{"compound": "Zn2AgMo", "space_group": "P4/mmm", "method": "r²SCAN", "enthalpy of formation [eV per atom]": 0.04}
{"compound": "Ba2Au3In4Ga", "space_group": "P-4m2", "method": "r²SCAN", "enthalpy of formation [eV per atom]": -0.61}
{"compound": "Cd2Ag3GeO6", "space_group": "C2/m", "method": "r²SCAN", "enthalpy of formation [eV per atom]": -0.94}
{"compound": "ScMg3Ag", "space_group": "Pnma", "method": "r²SCAN", "enthalpy of formation [eV per atom]": -0.09}
{"compound": "Cu2Tl3Br7", "space_group": "I4/mmm", "method": "r2SCAN+rVV10", "enthalpy of formation [eV per atom]": -0.67}
{"compound": "AlRh5Sc2B2", "space_group": "P4/mbm", "method": "r²SCAN", "enthalpy of formation [eV per atom]": -1.01}
{"compound": "C2H7NO3S", "space_group": "P21/c", "method": "r2SCAN+rVV10", "enthalpy of formation [eV per atom]": -0.65}
{"compound": "ScLa3", "space_group": "Pm-3m", "method": "r²SCAN", "enthalpy of formation [eV per atom]": 0.05}